DFT results

## K3Pb2NbS6 (C2/m)
r2SCAN+rVV10 results
electron mass 2° off the a-axis: 2.7 m₀
electron effective mass along the b axis: 3.0 m₀
m_e* at 2° from the ab-plane normal: 6.6 m₀

## Sr2MgSnS5 (Cmc21)
r²SCAN results
m_e*[100]: 0.18 m₀
conduction-band effective mass along c: 0.33 m₀
electron effective mass along the b axis: 1.1 m₀

## Li5BrO6 (C2/m)
r²SCAN results
effective electron mass at 2° to the [101] direction: 0.66 m₀
electron effective mass along the b axis: 0.96 m₀
effective electron mass at 2° to the [10−1] direction: 1.6 m₀

## PbCrO(BO3) (Pnma)
r2SCAN+U results
electron effective mass along the b axis: 1.3 m₀
m_e*[100]: 1.5 m₀
conduction-band effective mass along c: 1.7 m₀

## BaW(PO4)2 (C2/m)
r2SCAN+U results
m_e*[100]: 6.6 m₀
electron effective mass along the b axis: 16 m₀

## C16H11NO2 (P-1)
r2SCAN+rVV10 results
effective electron mass at 7° to the [111] direction: 2.2 m₀
effective electron mass at 19° to the [1−10] direction: 4.5 m₀
effective electron mass at 4° to the [11−1] direction: 5.2 m₀

## C9H15NO (P21)
r2SCAN+rVV10 results
electron effective mass along the b axis: 1.6 m₀
m_e*[100]: 3.6 m₀
electron effective mass perpendicular to the ab plane: 25 m₀

## K3NaPa2Se6 (C2/m)
r2SCAN+rVV10 results
electron effective mass along the b axis: 8.8 m₀
conduction-band effective mass at 2° from the c axis: 17 m₀

## KAgTcCl6 (P-31c)
r2SCAN+rVV10 results
electron mass m* in the basal (ab) plane: 7.3 m₀
conduction-band effective mass along c: 32 m₀

## Cs2OsO2Br4 (I4/mmm)
r2SCAN+rVV10 results
electron mass m* in the basal (ab) plane: 0.63 m₀

## Ag2HfF6 (P-62m)
r²SCAN results
electron mass m* in the basal (ab) plane: 0.55 m₀
conduction-band effective mass along c: 0.59 m₀

## Ba2CeBe2As4 (C2/m)
r2SCAN+rVV10 results
electron effective mass along the b axis: 9.3 m₀

## CuGaTeS (Cc)
r²SCAN results
conduction-band effective mass along c: 0.12 m₀
electron effective mass along the b axis: 0.14 m₀
m_e* (⊥ bc): 0.15 m₀

## RbNpS2 (P63/mmc)
r2SCAN+rVV10 results
electron mass m* in the basal (ab) plane: 0.42 m₀
conduction-band effective mass along c: 0.67 m₀

## K2MgSiSe4 (I-42m)
r2SCAN+rVV10 results
electron mass m* in the basal (ab) plane: 0.51 m₀
conduction-band effective mass along c: 0.64 m₀

## NaMgPSO3·9H2O (P21)
r2SCAN+rVV10 results
electron effective mass along the b axis: 0.47 m₀
electron mass 4° off the a-axis: 0.49 m₀
m_e* at 4° from the ab-plane normal: 0.51 m₀

## BaV4O8 (C2/m)
r2SCAN+U results
m_e*[100]: 2.0 m₀
electron effective mass along the b axis: 5.1 m₀

## TmAc2ScS6 (P21/c)
r²SCAN results
electron effective mass perpendicular to the ab plane: 0.94 m₀
electron effective mass along the b axis: 0.98 m₀
m_e*[100]: 1.7 m₀

## Ba2Lu2O5 (P4/mmm)
r²SCAN results
electron mass m* in the basal (ab) plane: 0.76 m₀
conduction-band effective mass along c: 0.64 m₀

## Cs6Cd2O5 (Cm)
r2SCAN+rVV10 results
effective electron mass at 11° to the [101] direction: 0.38 m₀
electron effective mass along the b axis: 0.45 m₀
effective electron mass at 10° to the [10−1] direction: 0.61 m₀

## manganese mononitride (P-1)
r²SCAN results
electron mass 5° off the a-axis: 0.29 m₀
m_e* at 18° from the ab-plane normal: 1.5 m₀
effective electron mass at 22° to the b* axis: 3.7 m₀

## Ca3Nd2PuN6 (C2/m)
r²SCAN results
electron effective mass along the b axis: 4.7 m₀
effective electron mass at 2° to the [10−1] direction: 5.2 m₀
effective electron mass at 2° to the [101] direction: 14 m₀

## UTiNb2O10 (Fddd)
r²SCAN results
m_e*[100]: 25 m₀

## La2I5Cl (Pm)
r2SCAN+rVV10 results
electron mass 12° off the a-axis: 6.1 m₀
electron effective mass along the b axis: 6.5 m₀
m_e* at 12° from the ab-plane normal: 13 m₀